First-principles data

PBE gives Cr1 N3 Nb1 Zr1 (No. 107) (-1% biaxial strain in the (001) plane) a lattice constant a of 3.111 Å, a lattice constant c of 13.29 Å, a density of 7.181 g/cm³, a mean distance to the nearest neighbour of 2.091 Å, a shortest distance from Zr to its first shell of neighbours of 2.115 Å and a longest distance from Zr to its first shell of neighbours of 2.347 Å. r2SCAN gives Ir1 Si2 Ti1 (No. 11) a lattice constant a of 4.685 Å, a lattice constant b of 3.982 Å, a lattice constant c of 6.163 Å, a density of 8.688 g/cm³, a mean distance to the nearest neighbour of 2.435 Å and a β of the conventional cell of 99.93 °. PBE gives CsTlCl3 (Pm-3m) a lattice constant a of 5.583 Å, a density of 4.232 g/cm³ and a mean distance to the nearest neighbour of 3.023 Å. PBE gives Hf1 Mo1 N4 V2 (No. 10) a lattice constant a of 4.963 Å, a lattice constant b of 2.887 Å, a lattice constant c of 5.557 Å, a density of 9.018 g/cm³, a mean distance to the nearest neighbour of 2.141 Å and a β of the conventional cell of 90.13 °. PBE gives Ge2 Nb1 Si2 Ti3 (No. 6) (+3% biaxial strain in the (001) plane) a lattice constant a of 4.716 Å, a lattice constant b of 3.746 Å, a lattice constant c of 7.342 Å, a density of 5.606 g/cm³, a mean distance to the nearest neighbour of 2.600 Å and a shortest distance from Ge to its first shell of neighbours of 2.627 Å. PBE gives O4 Ti1 Zr1 (No. 4) a lattice constant a of 5.030 Å, a lattice constant b of 5.091 Å, a lattice constant c of 5.215 Å, a density of 5.120 g/cm³, a mean distance to the nearest neighbour of 1.994 Å and a β of the conventional cell of 99.40 °. Experimentally, O4 Ti1 Zr1 (orthorhombic, Pbcn) has a density of 5.15 g/cm³ (theoretical density from unit cell). PBEsol gives As1 Nb5 P5 Ta1 (No. 8) a lattice constant a of 11.83 Å, a lattice constant b of 3.328 Å, a lattice constant c of 10.04 Å, a density of 7.668 g/cm³, a mean distance to the nearest neighbour of 2.524 Å and a β of the conventional cell of 106.4 °. PBE gives AgCuBr2 (R3m) (+0.75% uniaxial strain along [0001]) a lattice constant a of 4.164 Å, a lattice constant c of 21.59 Å, a density of 5.090 g/cm³, a mean distance to the nearest neighbour of 2.533 Å, a shortest distance from Ag to its first shell of neighbours of 2.684 Å and a longest distance from Ag to its first shell of neighbours of 2.725 Å.